Calculated properties

Within r2SCAN, the Mg-Ga-Sn compound Mg5Ga5Sn in P-6m2, No. 187 is found to have a number of electrons in occupied 5p states per Sn atom of 3.8 and a band center ε_5p − EF of occupied Sn states of -2.49 eV.

Within r2SCAN, lanthanum manganese platinum germanide (La2MnPt4Ge3) in P-4m2, No. 115 is found to have a number of electrons in occupied 5d states per La atom of 2.1, a band center ε_5d − EF of occupied La states of -2.75 eV, a number of electrons in occupied 4f states per La atom of 0.2, a band center ε_4f − EF of occupied La states of -2.24 eV, a number of electrons in occupied 3d states per Mn atom of 5.5 and a band center ε_3d − EF of occupied Mn states of -3.34 eV.

the Re-Tc compound Re3Tc in P63/mmc, No. 194 was studied in r2SCAN, where its number of electrons in occupied 5d states per Re atom equals 5.9, its band center ε_5d − EF of occupied Re states equals -2.96 eV, its number of electrons in occupied 4d states per Tc atom equals 6.1 and its band center ε_4d − EF of occupied Tc states equals -2.74 eV.

Within r2SCAN, As2 C2 Hf1 V3 in P3m1, No. 156 is found to have a number of electrons in occupied 5d states per Hf atom of 3.1, a number of electrons in occupied 3d states per V atom of 3.9, a band center ε_3d − EF of occupied V states of -2.80 eV, a number of electrons in occupied 2p states per C atom of 3.3, a band center ε_2p − EF of occupied C states of -4.28 eV and a number of electrons in occupied 4s states per As atom of 1.6.

Within r2SCAN, the Zr-Ga-Al compound ZrGa2Al3 in C2/c, No. 15 is found to have a number of electrons in occupied 4d states per Zr atom of 3.4, a band center ε_4d − EF of occupied Zr states of -2.35 eV, a number of electrons in occupied 4s states per Ga atom of 1.0, a band center ε_4s − EF of occupied Ga states of -6.72 eV, a number of electrons in occupied 4p states per Ga atom of 2.2 and a band center ε_4p − EF of occupied Ga states of -3.89 eV.

Nb5Ir4Ga in P4/mmm was studied in r2SCAN, where its number of electrons in occupied 4d states per Nb atom equals 4.2, its band center ε_4d − EF of occupied Nb states equals -2.60 eV, its number of electrons in occupied 5d states per Ir atom equals 7.9, its band center ε_5d − EF of occupied Ir states equals -3.23 eV, its number of electrons in occupied 4s states per Ga atom equals 1.0 and its band center ε_4s − EF of occupied Ga states equals -6.98 eV.

C9H19AlN2 in Pmmn was studied in r²SCAN+rVV10, where its number of electrons in occupied 2p states per N atom equals 3.6, its centroid of the occupied N 2p PDOS (E_VBM = 0) equals -4.91 eV, its number of electrons in occupied 1s states per H atom equals 0.6, its centroid of the occupied H 1s PDOS (E_VBM = 0) equals -5.32 eV, its number of electrons in occupied 3p states per Al atom equals 0.9 and its centroid of the occupied Al 3p PDOS (E_VBM = 0) equals -3.06 eV.

barium silver zinc nitride (Ba2AgZnN) in P21/m, No. 11 was studied in r²SCAN+rVV10, where its number of electrons in occupied 5p states per Ba atom equals 6.0, its band center ε_5p − EF of occupied Ba states equals -13.70 eV, its number of electrons in occupied 4d states per Ag atom equals 9.9, its band center ε_4d − EF of occupied Ag states equals -5.03 eV, its number of electrons in occupied 3d states per Zn atom equals 10 and its band center ε_3d − EF of occupied Zn states equals -7.39 eV.